La6WO12 in R-3 by Boltzmann equation in r²SCAN → share of the lattice thermal conductivity that is tunnelling between modes at 300 K by the Boltzmann equation in r2SCAN 12.09 %, ratio of the lattice thermal conductivity in r2SCAN at 300 K in the best direction to that in the worst 1.23, lattice thermal conductivity in r2SCAN at 300 K in the worst direction 3.25 W/(m K), mean width of the phonons, as a share of their frequency, in r2SCAN at 300 K 2.8 %, mean lattice thermal conductivity at 300 K by the Boltzmann equation in r2SCAN 3.50 W/(m K)
GeLi₂O₃ in #36 by Boltzmann equation in r²SCAN → share of the lattice thermal conductivity that is tunnelling between modes at 300 K by the Boltzmann equation in r2SCAN 2.66 %, ratio of the best direction's lattice thermal conductivity to the worst's at 300 K by the Boltzmann equation in r2SCAN 1.74, lattice thermal conductivity in its worst direction at 300 K by the Boltzmann equation in r2SCAN 9.83 W/(m K), mean width of the phonons, as a share of their frequency, at 300 K by the Boltzmann equation in r2SCAN 1.46 %, mean lattice thermal conductivity in r2SCAN at 300 K 12.99 W/(m K)
dolomite-type B₂BaO₆Ti by Boltzmann equation in r²SCAN → share of the lattice thermal conductivity that is tunnelling between modes at 300 K by the Boltzmann equation in r2SCAN 17.76 %, ratio of the best direction's lattice thermal conductivity to the worst's at 300 K by the Boltzmann equation in r2SCAN 3.75, lattice thermal conductivity in its worst direction at 300 K by the Boltzmann equation in r2SCAN 0.97 W/(m K), mean width of the phonons, as a share of their frequency, at 300 K by the Boltzmann equation in r2SCAN 4.81 %, mean lattice thermal conductivity in r2SCAN at 300 K 2.74 W/(m K)
chalcopyrite As₂BeSi by Boltzmann equation in r²SCAN+rVV10 → share of the lattice thermal conductivity that is tunnelling between modes at 300 K by the Boltzmann equation in r2SCAN 0.33 %, ratio of the best direction's lattice thermal conductivity to the worst's at 300 K by the Boltzmann equation in r2SCAN 1.02, lattice thermal conductivity in its worst direction at 300 K by the Boltzmann equation in r2SCAN 126.35 W/(m K), mean width of the phonons, as a share of their frequency, at 300 K by the Boltzmann equation in r2SCAN 0.20 %, mean lattice thermal conductivity in r2SCAN with dispersion forces at 300 K 127.2 W/(m K)
GeS in #63 by Boltzmann equation in r²SCAN+D4 → share of the lattice thermal conductivity that is tunnelling between modes at 300 K by the Boltzmann equation in r2SCAN 0.78 %, mean lattice thermal conductivity in r2SCAN with dispersion forces at 300 K 8.5 W/(m K), mean width of the phonons, as a share of their frequency, at 300 K by the Boltzmann equation in r2SCAN 1.85 %, lattice thermal conductivity in its worst direction at 300 K by the Boltzmann equation in r2SCAN 1.11 W/(m K), ratio of the best direction's lattice thermal conductivity to the worst's at 300 K by the Boltzmann equation in r2SCAN 13.13; vs observed: GeS (Pnma): thermal conductivity = 2 W/(m K) (single crystal, 298 K, approximate)
BeCdP₄Si₂ in #82 by Boltzmann equation in r²SCAN → share of the lattice thermal conductivity that is tunnelling between modes at 300 K by the Boltzmann equation in r2SCAN 0.34 %, ratio of the best direction's lattice thermal conductivity to the worst's at 300 K by the Boltzmann equation in r2SCAN 1.05, lattice thermal conductivity in its worst direction at 300 K by the Boltzmann equation in r2SCAN 19.56 W/(m K), mean width of the phonons, as a share of their frequency, at 300 K by the Boltzmann equation in r2SCAN 0.43 %, mean lattice thermal conductivity at 300 K by the Boltzmann equation in r2SCAN 20.23 W/(m K)
Ra5Ta4O15 in P-3m1 by Boltzmann equation in r²SCAN → share of the lattice thermal conductivity that is tunnelling between modes at 300 K by the Boltzmann equation in r2SCAN 14.00 %, ratio of the best direction's lattice thermal conductivity to the worst's at 300 K by the Boltzmann equation in r2SCAN 1.39, lattice thermal conductivity in r2SCAN at 300 K in the worst direction 2.22 W/(m K), mean width of the phonons, as a share of their frequency, at 300 K by the Boltzmann equation in r2SCAN 2.15 %, mean lattice thermal conductivity at 300 K by the Boltzmann equation in r2SCAN 2.79 W/(m K)
gasparite-(La) (AsLaO₄) by Boltzmann equation in r²SCAN → share of the lattice thermal conductivity that is tunnelling between modes at 300 K by the Boltzmann equation in r2SCAN 13.82 %, ratio of the best direction's lattice thermal conductivity to the worst's at 300 K by the Boltzmann equation in r2SCAN 1.30, lattice thermal conductivity in its worst direction at 300 K by the Boltzmann equation in r2SCAN 2.39 W/(m K), mean width of the phonons, as a share of their frequency, in r2SCAN at 300 K 2.3 %, mean lattice thermal conductivity in r2SCAN at 300 K 2.67 W/(m K)
Ga₂Mg₂S₄Se in #164 by Boltzmann equation in r²SCAN+rVV10 → share of the lattice thermal conductivity that is tunnelling between modes at 300 K by the Boltzmann equation in r2SCAN 1.77 %, ratio of the lattice thermal conductivity in r2SCAN with dispersion forces at 300 K in the best direction to that in the worst 9.01, mean width of the phonons, as a share of their frequency, in r2SCAN with dispersion forces at 300 K 1.5 %
Cu₂SSiTe₃Zn in #8 by Boltzmann equation in r²SCAN → share of the lattice thermal conductivity that is tunnelling between modes at 300 K by the Boltzmann equation in r2SCAN 1.17 %, ratio of the best direction's lattice thermal conductivity to the worst's at 300 K by the Boltzmann equation in r2SCAN 1.15, lattice thermal conductivity in its worst direction at 300 K by the Boltzmann equation in r2SCAN 5.58 W/(m K), mean width of the phonons, as a share of their frequency, at 300 K by the Boltzmann equation in r2SCAN 1.73 %, mean lattice thermal conductivity in r2SCAN at 300 K 6.03 W/(m K)
GeInSe in #166 by Boltzmann equation in r²SCAN+rVV10 → share of the lattice thermal conductivity that is tunnelling between modes at 300 K by the Boltzmann equation in r2SCAN 0.37 %, ratio of the best direction's lattice thermal conductivity to the worst's at 300 K by the Boltzmann equation in r2SCAN 8.39, lattice thermal conductivity in r2SCAN with dispersion forces at 300 K in the worst direction 1.93 W/(m K), mean width of the phonons, as a share of their frequency, in r2SCAN with dispersion forces at 300 K 0.6 %, mean lattice thermal conductivity at 300 K by the Boltzmann equation in r2SCAN 11.46 W/(m K)
Cd4ZnTe5 in R3m by Boltzmann equation in r²SCAN → share of the lattice thermal conductivity that is tunnelling between modes at 300 K by the Boltzmann equation in r2SCAN 2.88 %, ratio of the best direction's lattice thermal conductivity to the worst's at 300 K by the Boltzmann equation in r2SCAN 1.07, lattice thermal conductivity in its worst direction at 300 K by the Boltzmann equation in r2SCAN 3.63 W/(m K), mean width of the phonons, as a share of their frequency, at 300 K by the Boltzmann equation in r2SCAN 2.35 %, mean lattice thermal conductivity in r2SCAN at 300 K 3.79 W/(m K)
hawleyite (CdS) by Boltzmann equation in r²SCAN+rVV10 → share of the lattice thermal conductivity that is tunnelling between modes at 300 K by the Boltzmann equation in r2SCAN 1.00 %, ratio of the best direction's lattice thermal conductivity to the worst's at 300 K by the Boltzmann equation in r2SCAN 1.00, lattice thermal conductivity in its worst direction at 300 K by the Boltzmann equation in r2SCAN 12.69 W/(m K), mean width of the phonons, as a share of their frequency, at 300 K by the Boltzmann equation in r2SCAN 0.90 %, mean lattice thermal conductivity in r2SCAN with dispersion forces at 300 K 12.69 W/(m K); vs observed: CdS (P63mc): thermal conductivity = 0.16 W/(cm K) (283 K)
P₄Sr₃Zn₂ in #12 by Boltzmann equation in r²SCAN → share of the lattice thermal conductivity that is tunnelling between modes at 300 K by the Boltzmann equation in r2SCAN 4.00 %, mean width of the phonons, as a share of their frequency, at 300 K by the Boltzmann equation in r2SCAN 2.00 %
La₃O₆Sc in #148 by Boltzmann equation in r²SCAN → share of the lattice thermal conductivity that is tunnelling between modes at 300 K by the Boltzmann equation in r2SCAN 7.84 %, ratio of the best direction's lattice thermal conductivity to the worst's at 300 K by the Boltzmann equation in r2SCAN 1.14, lattice thermal conductivity in its worst direction at 300 K by the Boltzmann equation in r2SCAN 4.90 W/(m K), mean width of the phonons, as a share of their frequency, at 300 K by the Boltzmann equation in r2SCAN 2.72 %, mean lattice thermal conductivity in r2SCAN at 300 K 5.35 W/(m K)
SSi in #36 by Boltzmann equation in r²SCAN+D4 → share of the lattice thermal conductivity that is tunnelling between modes at 300 K by the Boltzmann equation in r2SCAN 1.14 %, mean lattice thermal conductivity in r2SCAN with dispersion forces at 300 K 10.4 W/(m K), mean width of the phonons, as a share of their frequency, at 300 K by the Boltzmann equation in r2SCAN 2.48 %, lattice thermal conductivity in its worst direction at 300 K by the Boltzmann equation in r2SCAN 0.88 W/(m K), ratio of the best direction's lattice thermal conductivity to the worst's at 300 K by the Boltzmann equation in r2SCAN 18.33
Cu2In2Se3S in C2 by Boltzmann equation in r²SCAN+rVV10 → share of the lattice thermal conductivity that is tunnelling between modes at 300 K by the Boltzmann equation in r2SCAN 1.59 %, ratio of the best direction's lattice thermal conductivity to the worst's at 300 K by the Boltzmann equation in r2SCAN 1.08, lattice thermal conductivity in its worst direction at 300 K by the Boltzmann equation in r2SCAN 6.78 W/(m K), mean width of the phonons, as a share of their frequency, at 300 K by the Boltzmann equation in r2SCAN 3.28 %, mean lattice thermal conductivity at 300 K by the Boltzmann equation in r2SCAN 7.01 W/(m K)
chalcopyrite BeSnAs2 in I-42d by Boltzmann equation in r²SCAN → share of the lattice thermal conductivity that is tunnelling between modes at 300 K by the Boltzmann equation in r2SCAN 0.40 %, ratio of the best direction's lattice thermal conductivity to the worst's at 300 K by the Boltzmann equation in r2SCAN 1.11, lattice thermal conductivity in its worst direction at 300 K by the Boltzmann equation in r2SCAN 24.05 W/(m K), mean width of the phonons, as a share of their frequency, at 300 K by the Boltzmann equation in r2SCAN 0.27 %, mean lattice thermal conductivity in r2SCAN at 300 K 25.8 W/(m K)
O₃Sr₂Zn in #15 by Boltzmann equation in r²SCAN → share of the lattice thermal conductivity that is tunnelling between modes at 300 K by the Boltzmann equation in r2SCAN 26.15 %, ratio of the lattice thermal conductivity in r2SCAN at 300 K in the best direction to that in the worst 1.38, lattice thermal conductivity in r2SCAN at 300 K in the worst direction 1.59 W/(m K), mean width of the phonons, as a share of their frequency, in r2SCAN at 300 K 4.3 %, mean lattice thermal conductivity at 300 K by the Boltzmann equation in r2SCAN 1.97 W/(m K)
stannite Cu₂MgS₄Sn by Boltzmann equation in r²SCAN+rVV10 → share of the lattice thermal conductivity that is tunnelling between modes at 300 K by the Boltzmann equation in r2SCAN 2.19 %, ratio of the best direction's lattice thermal conductivity to the worst's at 300 K by the Boltzmann equation in r2SCAN 1.14, lattice thermal conductivity in its worst direction at 300 K by the Boltzmann equation in r2SCAN 5.84 W/(m K), mean width of the phonons, as a share of their frequency, at 300 K by the Boltzmann equation in r2SCAN 3.06 %, mean lattice thermal conductivity at 300 K by the Boltzmann equation in r2SCAN 6.38 W/(m K)
GeMg₃N₃ in #148 by Boltzmann equation in r²SCAN → share of the lattice thermal conductivity that is tunnelling between modes at 300 K by the Boltzmann equation in r2SCAN 10.64 %, ratio of the best direction's lattice thermal conductivity to the worst's at 300 K by the Boltzmann equation in r2SCAN 1.17, lattice thermal conductivity in its worst direction at 300 K by the Boltzmann equation in r2SCAN 5.01 W/(m K), mean width of the phonons, as a share of their frequency, at 300 K by the Boltzmann equation in r2SCAN 3.13 %, mean lattice thermal conductivity in r2SCAN at 300 K 5.59 W/(m K)
wolframite InO₄Ta by Boltzmann equation in r²SCAN → share of the lattice thermal conductivity that is tunnelling between modes at 300 K by the Boltzmann equation in r2SCAN 2.60 %, ratio of the best direction's lattice thermal conductivity to the worst's at 300 K by the Boltzmann equation in r2SCAN 1.68, lattice thermal conductivity in r2SCAN at 300 K in the worst direction 9.50 W/(m K), mean width of the phonons, as a share of their frequency, at 300 K by the Boltzmann equation in r2SCAN 1.42 %, mean lattice thermal conductivity at 300 K by the Boltzmann equation in r2SCAN 12.76 W/(m K)
O₄SnSr₂ in #138 by Boltzmann equation in r²SCAN → share of the lattice thermal conductivity that is tunnelling between modes at 300 K by the Boltzmann equation in r2SCAN 23.82 %, ratio of the best direction's lattice thermal conductivity to the worst's at 300 K by the Boltzmann equation in r2SCAN 1.67, lattice thermal conductivity in its worst direction at 300 K by the Boltzmann equation in r2SCAN 1.63 W/(m K), mean width of the phonons, as a share of their frequency, at 300 K by the Boltzmann equation in r2SCAN 4.33 %, mean lattice thermal conductivity in r2SCAN at 300 K 2.36 W/(m K)
BeCdSn2As4 in I-42m by Boltzmann equation in r²SCAN+rVV10 → share of the lattice thermal conductivity that is tunnelling between modes at 300 K by the Boltzmann equation in r2SCAN 0.51 %, ratio of the lattice thermal conductivity in r2SCAN with dispersion forces at 300 K in the best direction to that in the worst 1.29, lattice thermal conductivity in r2SCAN with dispersion forces at 300 K in the worst direction 11.64 W/(m K), mean width of the phonons, as a share of their frequency, in r2SCAN with dispersion forces at 300 K 0.5 %, mean lattice thermal conductivity at 300 K by the Boltzmann equation in r2SCAN 13.86 W/(m K)